DFT results

According to SCAN+rVV10, Sn substituting for Al (11-fold site) in Fe5Al8 [I-43m] (1 in 16) (remark: doubtful: it includes the strain energy of another functional's geometry) has a substitution energy of 1.55 eV.

At the DFT (PBEsol) level, the Ru-Ni-Cu-Al compound RuNi$_{2}$Cu$_{2}$Al$_{5}$ [P4/mmm] shows a computed band gap E$_{g}$ of 0.00 eV.

According to r2SCAN meta-GGA, the barium lanthanum zirconium oxide Ba$_{2}$LaZrO$_{6}$ [C2/m] has a near-Fermi-level density of states (DOS, window half-width ≈ 0.4 eV) of 0.904 states/eV per atom.

At the EV93 level, the (11$\bar{2}$0) facet of Ru-Ni compound Ru$_{3}$Ni [P$\bar{6}$m2] (5.3 Å film) shows a near-Fermi-level density of states (DOS, window half-width ≈ 0.2 eV) of 1.353 states/eV per atom, a spin polarization ratio near the Fermi energy of -6.11 % and a largest single-site spin moment (m$_{max}$) of 0.843 μB.

According to HSE06 hybrid DFT, the cesium silver iodide Cs$_{3}$Ag$_{2}$I [C2/c] (remark: doubtful) has an average electron effective mass of 0.70 mₑ.

At the rVV10 level, P substituting for Te in Ti3S5Te [P3m1] (1 in 4) shows a near-Fermi-level density of states (DOS, window half-width ≈ 0.4 eV) of 0.354 states/eV per atom.

At the DFT (PBEsol) level, germanium replacing niobium (6-fold site) in niobium boride Nb$_{3}$B$_{2}$ [P4/mbm] (1 in 18) shows a near-Fermi-level density of states (DOS, window half-width ≈ 0.4 eV) of 0.343 states/eV per atom.

According to HSE06 hybrid DFT, a neutral Si vacancy in Nb4InSiC2 [P-6m2] (32-atom cell, from the pure elements) (remark: doubtful: it includes the strain energy of another functional's geometry) has an E$_{f}$ of 2.08 eV.

According to HSE06+D3(BJ), a neutral ruthenium vacancy defect in Cl₅IRu₂ [Amm2, no. 38] (32-atom cell, from the pure elements) (remark: doubtful: it includes the strain energy of another functional's geometry) has an E$_{f}$ of 3.59 eV.

At the r2SCAN+rVV10 level, the (11-20) surface of Ru2Ni3Cu2 [R-3m] (6.5 Å film) shows a near-Fermi-level density of states (DOS, window half-width ≈ 0.2 eV) of 0.964 states/eV per atom, a spin polarization ratio near the Fermi energy of -42.76 % and a largest single-site spin moment (m$_{max}$) of 0.916 μB.

At the MS-PBEl level, a neutral Ti-on-Zr antisite in HfZr2Ti2N5 [Immm] (50-atom cell, from the pure elements) (remark: doubtful: it includes the strain energy of another functional's geometry) shows an E$_{f}$ of 0.09 eV.

At the r2SCAN meta-GGA level, the (100) facet of yttrium cobalt aluminum carbide YCo$_{2}$AlC [Cmcm] (7.6 Å film) shows an electron work function of 4.19 eV.

At the r2SCAN+rVV10 level, germanium replacing bismuth in a sheet of SiBiTe$_{3}$ (1 in 6) shows an electron work function of 5.32 eV.

At the HSE06 hybrid DFT level, aluminum replacing gallium in Ga$_{2}$Cu$_{2}$NiPdZr$_{2}$ [P$\bar{4}$m2] (1 in 8) shows a substitution energy of -0.19 eV.

According to PET-MAD-S 1.6 (machine-learned potential), BaSrMgS2Br2 [Cmcm] has a heat of formation of -2.27 eV/atom.

At the DFT (PBEsol) level, the Pd-Au-Al compound Pd$_{3}$Au$_{2}$Al [Cmmm] shows a near-Fermi-level density of states (DOS, window half-width ≈ 0.4 eV) of 0.303 states/eV per atom, a G$_{VRH}$ of 45.82 GPa, a polycrystalline Young's modulus (Hill) of 126.8 GPa and a Poisson's ratio ν$_{H}$ in the Hill approximation of 0.384.

According to r2SCAN meta-GGA, the (100) facet of Ru-Ir compound Ru$_{3}$Ir [Pmmn] (4.3 Å film) has a near-Fermi-level density of states (DOS, window half-width ≈ 0.2 eV) of 1.430 states/eV per atom.

At the vdW-DF3-opt2 level, TiNbSb [P4/nmm] (remark: doubtful: it includes the strain energy of another functional's geometry) shows a heat of formation of -0.30 eV/atom.

According to DFT-LDA, bismuth replacing tin in Ti-Sn compound Ti$_{2}$Sn [P6$_{3}$/mmc] (1 in 12) (remark: doubtful: the average over energy may be far from the value at the Fermi level itself, and can even change the other way) has a near-Fermi-level density of states (DOS, window half-width ≈ 0.4 eV) of 1.013 states/eV per atom.

According to rev-vdW-DF2, the (11$\bar{2}$0) facet of calcium magnesium oxide Ca$_{2}$MgO$_{3}$ [P$\bar{3}$m1] (4.9 Å film) (remark: doubtful: it includes the strain energy of another functional's geometry) has a surface formation energy of 1.84 J/m^2.

At the DFT (PBEsol) level, the manganese palladium nickel antimonide Mn$_{2}$PdNiSb$_{2}$ [R3m] (under +2% of biaxial strain in the (0001) plane ({111} on the underlying cubic axes)) shows a near-Fermi-level density of states (DOS, window half-width ≈ 0.4 eV) of 0.311 states/eV per atom, a spin polarization ratio near the Fermi energy of 55.08 % and a largest single-site spin moment (m$_{max}$) of 3.779 μB.

According to DFT (PBEsol), Al$_{3}$ScAs$_{4}$S$_{16}$ [I$\bar{4}$] (remark: doubtful: the cell is unstable against strain in DFT) has a second-order elastic constant C$_{11}$ of 13.14 GPa, a second-order elastic constant C$_{12}$ of 22.69 GPa, a second-order elastic constant C$_{13}$ of 17.51 GPa, a second-order elastic constant C$_{33}$ of 27.77 GPa and a second-order elastic constant C$_{44}$ of 14.97 GPa.

According to vdW-DF-C09, the (100) surface of LaHfNbN3 [P21/m] (5.6 Å film) has an electron work function of 2.33 eV.

At the HSE06 hybrid DFT level, zinc replacing niobium in Nb-Ir compound NbIr$_{3}$ [Pm$\bar{3}$m] (1 in 8) shows a near-Fermi-level density of states (DOS, window half-width ≈ 0.4 eV) of 0.316 states/eV per atom.

At the r2SCAN meta-GGA level, the copper cobalt antimonide Cu$_{9}$Co$_{2}$Sb [P$\bar{3}$m1] (remark: not the ground state) shows a computed band gap E$_{g}$ of 0.00 eV.

According to r2SCAN meta-GGA, a (110)-cut slab of Ti-Co-Ni-Cu compound TiCoNiCu (about 8 Å thick) has a near-Fermi-level density of states (DOS, window half-width ≈ 0.2 eV) of 0.607 states/eV per atom, a spin polarization ratio near the Fermi energy of -33.53 % and a largest single-site spin moment (m$_{max}$) of 1.254 μB.

According to TASK, the (001) surface of Sn2GeSi [P21/m] (7.0 Å film, hydrogen-capped) has an electron affinity of 3.51 eV.

According to MVS, the Y-Pt-In compound Y$_{2}$Pt$_{2}$In$_{3}$ [C2/m] has a near-Fermi-level density of states (DOS, window half-width ≈ 0.2 eV) of 0.667 states/eV per atom.

According to r2SCAN meta-GGA, gallium replacing germanium (4-fold site) in barium iridium germanide BaIrGe$_{3}$ [I4mm] (1 in 15) has a substitution energy of 0.12 eV.

At the HSE06 hybrid DFT level, ordered CuCNSe$_{0.5}$S$_{0.5}$ [Cm] shows a V/N of 19.1 Å³/atom.

At the PBEsol+DMFT level, CoC4N2H8O4 [C2/m] shows a computed band gap E$_{g}$ of 1.83 eV.

At the MS-PBEl level, the zirconium ruthenium germanide ZrRu$_{2}$Ge$_{2}$ [I4/mmm] shows a V/N of 16.5 Å³/atom.